Calculated properties

Crystal	Space group	Case	Functional	Remark	Result
Cu$_{2}$InGaS$_{4}$	I$\bar{4}$, No. 82	-	GGA-PBEsol	-	maximum phonon frequency at Γ (simulation cell) 339.2 cm⁻¹; energy relative to the composition-weighted average of CuGaS$_{2}$ and CuInS$_{2}$ in their I$\bar{4}$2d forms 3.887 meV/atom
hexagonal gallium nitride	-	uniaxially strained by +2.4% along [1$\bar{1}$00], zero transverse strain	r²SCAN	-	strain-induced change in total energy 6.889 meV/atom; tension-positive uniaxial stress 8.249 GPa
K$_{4}$LiI$_{5}$	R$\bar{3}$m, No. 166	-	MACE-MPA-0 (machine-learned potential)	-	bulk modulus B 13 GPa
Hg$_{2}$MgZn$_{3}$S$_{6}$	Cm, No. 8	-	GGA-PBEsol	-	G$_{Hill}$ 22.30 GPa; Hill-averaged Young's modulus 60.18 GPa; maximum phonon frequency at Γ (simulation cell) 355.9 cm⁻¹; energy relative to the composition-weighted average of HgZn$_{2}$S$_{3}$ and HgMg$_{2}$S$_{3}$ in their R3m forms 4.915 meV/atom; Poisson's ratio (Hill) 0.349; longitudinal sound speed in the polycrystalline material 4.308 km/s
MgHgS$_{2}$	I$\bar{4}$2d, No. 122	-	SCAN0	-	calculated minimum direct energy gap 3.084 eV
Cu$_{3}$AsSe$_{2}$S$_{2}$	Cmm2, No. 35	-	HSE	-	atomic volume 19.9 Å³ per atom
Sc$_{9}$Hf$_{2}$Zr	Immm, No. 71	uniaxially strained by -2.25% along [010], zero transverse strain	r²SCAN	without LO-TO splitting	highest Γ-point phonon frequency 215 cm⁻¹
Cs$_{2}$PtI$_{2}$Br$_{2}$	Pmm2, No. 25	-	r²SCAN	doubtful	hole effective mass (harmonic mean over directions) 3.397 m0
Lu$_{2}$S$_{2}$Se	Immm, No. 71	-	GGA-PBEsol	-	E$_{form}$ -1.98 eV per atom
LiBiTi$_{2}$O$_{6}$	P4mm, No. 99	-	PBE0	-	calculated band-gap energy 4.74 eV
Ga2AlN2P	Imm2	-	GGA-PBEsol	-	bulk modulus B 139 GPa
Ta$_{2}$CoAl$_{3}$	R$\bar{3}$m, No. 166	-	PBEsol+DMFT	-	largest long-lived d-shell local moment in the paramagnetic state 0.254 μ_B; maximum equal-time d-shell moment 1.402 μ_B; QP mass enhancement 1.196
GaAlN$_{2}$	P4/mmm, No. 123	-1% (100) biaxial strain	r²SCAN	-	calculated band-gap energy 1.82 eV
Ta$_{2}$WB$_{6}$	R$\bar{3}$m, No. 166	-	GGA-PBEsol	-	atomic volume 8.9 Å³ per atom
InGaAlP$_{3}$	Imm2, No. 44	-	GFN1-xTB (tight binding)	-	bulk modulus B 72 GPa
Ba$_{3}$Ca$_{3}$SeS$_{5}$	Cm, No. 8	-	GGA-PBEsol	doubtful	electron effective mass m* 0.41 m0